Calculated properties

N_O defect in a-Ga-Zn-O (Ga/Zn = 1/2), fourfold oxygen site, Zn–O bonds of 1.90, 1.92, 1.95 and 2.04 Å before substitution, ε_F at the CBM, ½N2 and ½O2 as references / r2SCAN meta-GGA (remark: a learned potential made the glass; not checked against measurements, and a related check on crystals missed; a single hole may be bound too weakly; one site in one model) / formation energy of the defect in the 0 charge state 4.66 eV
Ru(CH2C(CH)CH2)(CO)3 adsorbed on Ru/Si-terminated CsCl-type RuSi(110) / rev-vdW-DF2 (remark: this method missed its lab check) / reaction energy to form it from solid ruthenium and gaseous CH4, H2O and H2 8.63 eV
RuCp(CO) adsorbed on Ru(0001) / r2SCAN+rVV10//rev-vdW-DF2 (remark: the same calculation in rev-vdW-DF2 missed its lab check) / reaction energy to form it from solid ruthenium and gaseous CH4, H2O and H2 6.34 eV
Mo(NH2)(CO)5 adsorbed on Mo/N-terminated β-Mo2N(001) / rev-vdW-DF2 (remark: this method missed its lab check) / formation energy w.r.t. Mo(s) + CH4(g) + H2O(g) + NH3(g) + H2(g) 5.95 eV
cyclo[CCCHCHCH] adsorbed on Ni/Si-terminated NiSi(111) precovered with 13.0 Si per nm², 1.16 nm² surface supercell / optB88-vdW//rev-vdW-DF2 (remark: the same calculation in rev-vdW-DF2 missed its lab check on clean surfaces) / formation energy relative to CH4(g) and H2(g) 5.37 eV
CH2NC(CH3)NC/Co(0001) adsorption system / optB88-vdW//rev-vdW-DF2 (remark: the same calculation in rev-vdW-DF2 missed its lab check) / energy of formation from CH4(g), NH3(g) and H2(g) 4.86 eV
CHCHCCHCHC adsorbed on Si-terminated C49-TiSi2(021) (axes a < c < b) / r2SCAN+rVV10//rev-vdW-DF2 (remark: the same calculation in rev-vdW-DF2 missed its lab check; the surface itself rearranges) / formation energy relative to CH4(g) and H2(g) 6.91 eV
CH3CH2C on Co/Si-terminated CoSi(100) / RPBE//rev-vdW-DF2 (remark: the same calculation in rev-vdW-DF2 missed its lab check) / formation energy relative to CH4(g) and H2(g) 3.45 eV
interstitial O2 in a-InGaZnO with In:Ga:Zn = 2:3:1, next to a void, where at charge 0 it settles as triplet-state O2, both O atoms lacking metal bonds, Fermi level at the bottom of the conduction band, O2 gas as the reference state / DD-PBE0 (remark: a learned potential made the glass; not checked against measurements, and a related check on crystals missed; without dispersion; one site in one model) / formation energy of the defect in the 0 charge state 0.14 eV / formation energy of the defect in the -1 charge state -0.68 eV / formation energy of the defect in the -2 charge state -1.50 eV
Cl on O's site in amorphous In-Ga-Zn oxide (In:Ga:Zn = 1:3:6), at an O site originally bonded to In at 2.12 Å, Zn at 2.15 Å, In at 2.29 Å, In at 2.41 Å, Fermi level at the conduction band minimum, against ½Cl2 and ½O2 / r2SCAN meta-GGA (remark: a learned potential made the glass; not checked against measurements; one site in one model) / formation energy of the defect in the -1 charge state 0.64 eV
an interstitial O2 molecule in amorphous In-Ga-Zn oxide (In:Ga:Zn = 4:2:3), at a site beside a void where it rests at charge 0 as a triplet O2 molecule, with O bonded to Zn at 2.35 Å, and O bonded to Zn at 2.41 Å, Fermi level at the conduction band minimum, against O2 gas / HISS (remark: a learned potential made the glass; not checked against measurements, and a related check on crystals missed; without dispersion; one site in one model) / formation energy of the defect in the 0 charge state 1.42 eV / formation energy of the defect in the -1 charge state 0.49 eV / formation energy of the defect in the -2 charge state 0.36 eV
Rh(cyclo[CH2CH2CHCHCH2CHCHCH]) on the Rh(111) surface / optB88-vdW//rev-vdW-DF2 (remark: the same calculation in rev-vdW-DF2 missed its lab check) / formation energy E_f with respect to solid rhodium and gaseous CH4 and H2 7.26 eV
self-trapped holes (a peroxide at charge +2) in amorphous In-Ga-Zn oxide (In:Ga:Zn = 3:2:1), on atoms within a few Å of an O site at the top of the valence band, originally bonded to Zn at 1.89 Å, Zn at 1.95 Å, In at 2.00 Å, Fermi level at the conduction band minimum, against the perfect film / HSE06 hybrid DFT (remark: a learned potential made the glass; not checked against measurements, and a related check on crystals missed; a single hole may be bound too weakly; one site in one model; a lower form of another sort isn't counted) / formation energy of the defect in the +1 charge state 2.12 eV
NH on Si-terminated tetragonal MoSi2(112) / RPBE//rev-vdW-DF2 (remark: the same calculation in rev-vdW-DF2 missed its lab check) / formation energy relative to NH3(g) and H2(g) -0.12 eV
O vacancy in the vicinity of the a-SiO2/a-Al2O3 interface, 5.4 Å into the amorphous Al2O3 from interface 2, site bonded to 2 Al, E_F at the VBM of amorphous Al2O3, vs. O2 molecules / HSE06 hybrid DFT (remark: one site in one model; not checked against measurements) / formation energy, charge state +1 2.15 eV / formation energy, charge state 0 5.68 eV
Si-terminated IrSi(011) slab (axes b < a < c) carrying adsorbed Ir(CH2CHCH2)(CH2CHCH) / r2SCAN+rVV10//rev-vdW-DF2 (remark: the same calculation in rev-vdW-DF2 missed its lab check) / formation energy E_f with respect to solid iridium and gaseous CH4 and H2 5.39 eV
oxygen interstitial defect in amorphous In-Ga-Zn oxide of metal composition In:Ga:Zn = 1:1:2, at a site where it rests at charge 0 as a peroxide ion, with O bonded to Zn at 1.96 Å, In at 2.16 Å, and O bonded to Zn at 2.00 Å, Zn at 2.25 Å, Fermi level at the conduction band minimum, against ½O2 / r2SCAN meta-GGA (remark: a learned potential made the glass; not checked against measurements, and a related check on crystals missed; one site in one model) / formation energy of the defect in the 0 charge state 0.72 eV / formation energy of the defect in the -2 charge state -0.58 eV
N on O's site in amorphous In-Zn oxide (In:Zn = 2:1), at an O site originally bonded to In at 2.05 Å, In at 2.10 Å, In at 2.20 Å, In at 2.34 Å, Fermi level at the conduction band minimum, against ½N2 and ½O2 / HSE06 (relaxed in HSE06) (remark: a learned potential made the glass; not checked against measurements, and a related check on crystals missed; one site in one model) / formation energy of the defect in the +1 charge state 4.70 eV / formation energy of the defect in the 0 charge state 5.15 eV / formation energy of the defect in the -1 charge state 5.21 eV
Ti(CH2)(CH3)Cp2 adsorbed on Al-terminated Al3Ti(110) / r2SCAN+rVV10//rev-vdW-DF2 (remark: the same calculation in rev-vdW-DF2 missed its lab check) / formation energy E_f with respect to solid titanium and gaseous CH4 and H2 12.00 eV
CH3C(O)CHC(CH2)O adsorbed on Si-terminated CoSi2(111) / optB88-vdW//rev-vdW-DF2 (remark: the same calculation in rev-vdW-DF2 missed its lab check) / energy of formation from CH4(g), H2O(g) and H2(g) 4.11 eV
C2H5 adsorbed on Al-terminated θ-CuAl2(001) / optB88-vdW//rev-vdW-DF2 (remark: the same calculation in rev-vdW-DF2 missed its lab check) / formation energy relative to CH4(g) and H2(g) 0.77 eV
one N atom replacing one O atom in amorphous In-Ga-Zn oxide (In:Ga:Zn atomic ratio 2:2:1), on the site of the oxygen atom that had bonds of 1.84, 2.02 and 2.09 Å to Ga, Zn and In, E_F at the bottom of the conduction band, with respect to ½N2 and ½O2 / HSE06 (relaxed in HSE06) (remark: a learned potential made the glass; not checked against measurements, and a related check on crystals missed; one site in one model) / formation energy of the defect in the +1 charge state 5.52 eV / formation energy of the defect in the 0 charge state 4.55 eV / formation energy of the defect in the -1 charge state 4.18 eV
Ta(HCl)NCl4 adsorbed on N-terminated ε-TaN(10-11) / optB88-vdW//rev-vdW-DF2 (remark: the same calculation in rev-vdW-DF2 missed its lab check; some starts fell apart, so it may be short-lived) / reaction energy to form it from solid tantalum and gaseous HCl, NH3 and H2 -7.93 eV
Al(CH3CH(CH2)CH3)Cp adsorbed on Al/Sc-terminated Al3Sc(111) / RPBE//rev-vdW-DF2 (remark: the same calculation in rev-vdW-DF2 missed its lab check) / formation energy E_f with respect to solid aluminum and gaseous CH4 and H2 9.67 eV
Cl_O defect in a-Ga-Zn-O (Ga/Zn = 1/5), mean over 4 sites with 2 Zn around the defect's anion, Fermi level at the conduction band minimum, against ½Cl2 and ½O2 / HSE06 hybrid DFT (remark: a learned potential made the glass; not checked against measurements; some of its traps are shallow in r2SCAN, and may ionise in a larger cell) / formation energy of the defect in the -1 charge state 2.20 eV
F interstitial in amorphous In-Ga-O (In:Ga = 2:1), fluoride when the charge is -1, F bridging Ga, In and In at 1.98, 2.21 and 2.35 Å respectively, Fermi level at the CB minimum, chemical potential set by ½F2 / HSE06 hybrid DFT (remark: a learned potential made the glass; not checked against measurements; one site in one model) / formation energy of the defect in the -1 charge state -3.31 eV
interstitial H near the interface of amorphous HfO2 on amorphous InGaZnO4, 1.0 Å into the amorphous InGaZnO4 from interface 2, bonded to 1 O at charge +1, bonded to 1 Hf + 1 In at charge -1, Fermi level at the VBM of amorphous InGaZnO4, against H2 molecules / HSE06 hybrid DFT (remark: one site in one model; includes a wider rearrangement of the stack; not checked against measurements) / formation energy, charge state -1 4.25 eV
MoO(OH)/Mo(111) adsorption system / optB88-vdW//rev-vdW-DF2 (remark: the same calculation in rev-vdW-DF2 missed its lab check) / formation energy E_f with respect to solid molybdenum and gaseous H2O and H2 -3.11 eV
surface vacancy on fcc Cu(111), bulk-truncated surface / r2SCAN meta-GGA (remark: not checked against measurements) / formation energy, with the bulk as the reference state 0.87 eV
CH3NC(CH3)(O)NCH3/Ni(111) adsorption system / RPBE//rev-vdW-DF2 (remark: the same calculation in rev-vdW-DF2 missed its lab check) / formation energy w.r.t. CH4(g) + NH3(g) + H2O(g) + H2(g) 7.22 eV
N adatom on Ir(111) already carrying 3.9 C atoms/nm², 1.03 nm² surface supercell / r2SCAN+rVV10//rev-vdW-DF2 (remark: the same calculation in rev-vdW-DF2 missed its lab check on clean surfaces; the search may have missed a lower arrangement of the layer) / formation energy relative to NH3(g) and H2(g) 1.14 eV / E_ads − E_ads(clean surface), positive if weaker 0.62 eV
SiCl/W(110) adsorption system / optB88-vdW//rev-vdW-DF2 (remark: the same calculation in rev-vdW-DF2 missed its lab check; some starts fell apart, so it may be short-lived) / energy of formation from SiH4(g), HCl(g) and H2(g) -2.49 eV